r2SCAN on r2SCAN+rVV10 geometries run on silanol-terminated SiO2 (α-cristobalite, (101) face) with 4.9 single ≡Si–OH sites per nm², C atom (in C8H17FeN2; bonded to 3 H and C; C-C 1.50 Å) of the adsorbed product of the step O-H* + Fe(iPr-amd)2 → O-Fe(iPr-amd)* + HiPr-amd (iPr-amd = N,N'-diisopropylacetamidinato), coverage 0.61 per nm² (remark: the product may have lower forms) finished: ground-state partial charge on C from Bader analysis = -0.03 e
r2SCAN on r2SCAN+rVV10 geometries run on amorphous Al2O3 with 7.2 OH per nm², C atom (bonded to 2 H, O and C; one of 3 alike) of intact adsorbed (3-aminopropyl)triethoxysilane, coverage 0.45 per nm² (remark: one small patch, and a learned potential made the glass; the surface is metastable, as it has a lower form) finished: ground-state partial charge on C from Bader analysis = 0.46 e, Bader atomic charge q(C) in the core-hole final state, hole charge counted = -0.60 e, adsorbate Bader electron gain in the core-hole state (overstates charge transfer) = 0.07, CLS_max − CLS_min for C 1s over like atoms (initial state) = 0.35 eV
r2SCAN on r2SCAN+rVV10 geometries run on pristine tungsten (110) substrate, C atom (in C5H4; bonded to H and 2 C, and to W of the surface; one of 2 alike) of the adsorbed product of the step C5H5* → C5H4* + H* (earlier: Cp is adsorbed alone), coverage 0.88 per nm² (remark: the product may have lower forms) finished: ground-state partial charge on C from Bader analysis = -0.17 e, Bader atomic charge q(C) in the core-hole final state, hole charge counted = -1.28 e, adsorbate Bader electron gain in the core-hole state (overstates charge transfer) = 0.77
r2SCAN on r2SCAN+rVV10 geometries run on a-HfO2 (6.7 F/nm²), C atom (bonded to H and 3 F) of intact adsorbed CHF3, coverage 0.84 per nm² (remark: one small patch, and a learned potential made the glass; the surface is metastable, as it has a lower form) finished: ground-state partial charge on C from Bader analysis = 1.79 e
r2SCAN on r2SCAN+rVV10 geometries run on bare Cu(100), C atom (in C5MoO5; bonded to O and Mo) of reacted Mo(CO)6 (split into C5MoO5 (on Cu) and CO (on Cu)), coverage 0.99 per nm² (remark: other products may be lower; a charge-transfer final state, so the main line may lie higher) finished: Bader atomic charge q(C) in the core-hole final state, hole charge counted = 0.28 e, adsorbate Bader electron gain in the core-hole state (overstates charge transfer) = 0.85
r2SCAN run on 4H-carborundum, nearest-neighbor Ti_Si–F_i pair, 4H polytype, charge +1, on the Si site with 4 C at 1.88 to 1.89 Å, atom: C with 1 F at 1.45 Å and 3 Si at 1.87 Å, 1.4 Å from the defect finished: ground-state q_Bader(C) = -1.49 e, defect-induced change in the Bader charge on carbon = 1.24 e
r2SCAN on r2SCAN+rVV10 geometries run on pristine molybdenum (110) substrate, C atom (bonded to H, 2 C and Ru, and to Mo of the surface) of intact adsorbed Ru(EtCp)2, coverage 0.89 per nm² (remark: partly dissociated, with a bond stretched by over 18%) finished: ground-state partial charge on C from Bader analysis = -0.31 e, Bader atomic charge q(C) in the core-hole final state, hole charge counted = -1.10 e, adsorbate Bader electron gain in the core-hole state (overstates charge transfer) = 0.88
r2SCAN on r2SCAN+rVV10 geometries run on bare Pd(111), C atom (in C6H14NSi; bonded to 3 H and C; one of 4 alike) of reacted SiH3(NiPr2) (split into C6H14NSi (on Pd) and 3 × H (on Pd)), coverage 0.95 per nm² (remark: other products may be lower) finished: ground-state partial charge on C from Bader analysis = 0.02 e, CLS_max − CLS_min for C 1s over like atoms (initial state) = 0.14 eV
r2SCAN on r2SCAN+rVV10 geometries run on clean anatase TiO2(101), C atom (bonded to H, C and S; one of 2 alike) of intact adsorbed thiophene, coverage 0.86 per nm² finished: ground-state partial charge on C from Bader analysis = -0.29 e, Bader atomic charge q(C) in the core-hole final state, hole charge counted = -1.25 e, adsorbate Bader electron gain in the core-hole state (overstates charge transfer) = 0.10
r2SCAN on r2SCAN+rVV10 geometries run on Ir(111) surface with a 1/4 ML (2×2) oxygen overlayer in fcc hollow sites, C atom (in C7H9; bonded to 2 H and 2 C) of the adsorbed product of the step Ru(EtCp)2 → Ru(EtCp)* + EtCp*, coverage 0.98 per nm² (remark: the product may have lower forms) finished: ground-state partial charge on C from Bader analysis = 0.03 e, Bader atomic charge q(C) in the core-hole final state, hole charge counted = -1.10 e, adsorbate Bader electron gain in the core-hole state (overstates charge transfer) = 0.68
r2SCAN on r2SCAN+rVV10 geometries run on clean m-ZrO2(-111), C atom (bonded to O and Co, and to O of the surface) of intact adsorbed dicobalt hexacarbonyl tert-butylacetylene, coverage 0.75 per nm² (remark: at best metastable, as a reacted form is lower) finished: ground-state partial charge on C from Bader analysis = 1.33 e
r2SCAN run on β-gallium sesquioxide in C2/m, nearest-neighbor C_O–Sn_Ga pair, charge +1, on the O site with 3 Ga at 1.84 to 1.94 Å and the Ga site with 6 O at 1.94 to 2.07 Å, atom: C with 1 O at 1.58 Å, 2 Ga at 1.94 Å and 1 Sn at 2.09 Å, part of the defect finished: ground-state q_Bader(C) = -0.77 e